First-principles data

gaseous TiCl2(OMe)2, name: dichlorodimethoxotitanium
functional: binary-encounter-Bethe (BEB) theory on G0W0 levels//ωB97X-D3(BJ)
remark: not checked against measurements
total EI cross section (100 eV): 19.4 Å²
total EI cross section (200 eV): 15.6 Å²
total EI cross section (500 eV): 9.30 Å²
total EI cross section (1000 eV): 5.67 Å²

gaseous CrO2(OH)(OtBu), name: (tert-butoxo)(hydroxo)dioxochromium
functional: binary-encounter-Bethe (BEB) theory on G0W0 levels//ωB97X-D3(BJ)
remark: not checked against measurements
total EI cross section (100 eV): 20.9 Å²
total EI cross section (200 eV): 17.6 Å²
total EI cross section (500 eV): 10.8 Å²
total EI cross section (1000 eV): 6.70 Å²

gaseous In(CH2tBu)Cl2, name: dichloro(neopentyl)indium
functional: binary-encounter-Bethe (BEB) theory on G0W0 levels//ωB97X-D3(BJ)
remark: not checked against measurements
total EI cross section (100 eV): 24.4 Å²
total EI cross section (200 eV): 19.3 Å²
total EI cross section (500 eV): 11.4 Å²
total EI cross section (1000 eV): 6.91 Å²

gaseous SiCl3(hfac), name: trichloro(hexafluoroacetylacetonato)silane
functional: binary-encounter-Bethe (BEB) theory on Hartree-Fock orbitals with an ωB97M-V threshold
remark: not checked against measurements
total EI cross section (100 eV): 24.9 Å²
total EI cross section (200 eV): 21.6 Å²
total EI cross section (500 eV): 13.6 Å²
total EI cross section (1000 eV): 8.51 Å²

gaseous OMCTS, name: octamethylcyclotetrasiloxane
functional: binary-encounter-Bethe (BEB) theory on G0W0 levels//ωB97X-D3(BJ)
remark: not checked against measurements
total EI cross section (100 eV): 42.4 Å²
total EI cross section (200 eV): 33.7 Å²
total EI cross section (500 eV): 19.8 Å²
total EI cross section (1000 eV): 12.0 Å²

gaseous Ni(OH)(hfac), name: (hexafluoroacetylacetonato)(hydroxo)nickel
functional: binary-encounter-Bethe (BEB) theory on Hartree-Fock orbitals with an ωB97M-V threshold
remark: not checked against measurements; its ionization threshold is unsure
total EI cross section (100 eV): 18.5 Å²
total EI cross section (200 eV): 17.2 Å²
total EI cross section (500 eV): 11.6 Å²
total EI cross section (1000 eV): 7.46 Å²

gaseous FeOCl2, name: dichlorooxoiron
functional: binary-encounter-Bethe (BEB) theory on G0W0 levels//ωB97X-D3(BJ)
remark: not checked against measurements
total EI cross section (100 eV): 11.0 Å²
total EI cross section (200 eV): 9.15 Å²
total EI cross section (500 eV): 5.66 Å²
total EI cross section (1000 eV): 3.52 Å²

gaseous WO2(NH2)2, name: diamidodioxotungsten
functional: binary-encounter-Bethe (BEB) theory on G0W0 levels//ωB97X-D3(BJ)
remark: not checked against measurements
total EI cross section (100 eV): 13.2 Å²
total EI cross section (200 eV): 11.0 Å²
total EI cross section (500 eV): 6.71 Å²
total EI cross section (1000 eV): 4.14 Å²

gaseous SiEt4, name: tetraethylsilane
functional: binary-encounter-Bethe (BEB) theory on G0W0 levels//ωB97X-D3(BJ)
remark: not checked against measurements
total EI cross section (100 eV): 27.2 Å²
total EI cross section (200 eV): 21.1 Å²
total EI cross section (500 eV): 12.1 Å²
total EI cross section (1000 eV): 7.28 Å²

gaseous CF3CH2, name: 2,2,2-trifluoroethyl radical
functional: binary-encounter-Bethe (BEB) theory on G0W0 levels//ωB97X-D3(BJ)
remark: not checked against measurements
total EI cross section (100 eV): 7.44 Å²
total EI cross section (200 eV): 6.70 Å²
total EI cross section (500 eV): 4.36 Å²
total EI cross section (1000 eV): 2.76 Å²

gaseous CoHF, name: fluorohydridocobalt
functional: binary-encounter-Bethe (BEB) theory on G0W0 levels//ωB97X-D3(BJ)
remark: not checked against measurements
total EI cross section (100 eV): 5.21 Å²
total EI cross section (200 eV): 4.78 Å²
total EI cross section (500 eV): 3.27 Å²
total EI cross section (1000 eV): 2.13 Å²

gaseous Ge(O)H2, name: dihydridooxogermanium
functional: binary-encounter-Bethe (BEB) theory on G0W0 levels//ωB97X-D3(BJ)
remark: not checked against measurements
total EI cross section (100 eV): 5.83 Å²
total EI cross section (200 eV): 4.61 Å²
total EI cross section (500 eV): 2.70 Å²
total EI cross section (1000 eV): 1.63 Å²

gaseous SiHBr2I, name: dibromoiodosilane
functional: binary-encounter-Bethe (BEB) theory on G0W0 levels//ωB97X-D3(BJ)
remark: not checked against measurements
total EI cross section (100 eV): 15.7 Å²
total EI cross section (200 eV): 11.5 Å²
total EI cross section (500 eV): 6.33 Å²
total EI cross section (1000 eV): 3.74 Å²

gaseous IrOF3, name: trifluorooxoiridium
functional: binary-encounter-Bethe (BEB) theory on G0W0 levels//ωB97X-D3(BJ)
remark: not checked against measurements
total EI cross section (100 eV): 9.83 Å²
total EI cross section (200 eV): 8.89 Å²
total EI cross section (500 eV): 5.82 Å²
total EI cross section (1000 eV): 3.69 Å²

gaseous Al(iPr)Cl2, name: dichloro(isopropyl)aluminium
functional: binary-encounter-Bethe (BEB) theory on G0W0 levels//ωB97X-D3(BJ)
remark: not checked against measurements
total EI cross section (100 eV): 17.5 Å²
total EI cross section (200 eV): 13.5 Å²
total EI cross section (500 eV): 7.71 Å²
total EI cross section (1000 eV): 4.62 Å²

gaseous Si(tBu)Cl3, name: (tert-butyl)trichlorosilane
functional: binary-encounter-Bethe (BEB) theory on G0W0 levels//ωB97X-D3(BJ)
remark: not checked against measurements
total EI cross section (100 eV): 23.3 Å²
total EI cross section (200 eV): 18.1 Å²
total EI cross section (500 eV): 10.4 Å²
total EI cross section (1000 eV): 6.23 Å²

gaseous EtCOOH, name: propionic acid
functional: binary-encounter-Bethe (BEB) theory on G0W0 levels//ωB97X-D3(BJ)
remark: not checked against measurements
total EI cross section (100 eV): 10.7 Å²
total EI cross section (200 eV): 8.88 Å²
total EI cross section (500 eV): 5.39 Å²
total EI cross section (1000 eV): 3.31 Å²

gaseous SnCl(OMe), name: chloro(methoxo)tin
functional: binary-encounter-Bethe (BEB) theory on G0W0 levels//ωB97X-D3(BJ)
remark: not checked against measurements
total EI cross section (100 eV): 12.0 Å²
total EI cross section (200 eV): 9.31 Å²
total EI cross section (500 eV): 5.36 Å²
total EI cross section (1000 eV): 3.22 Å²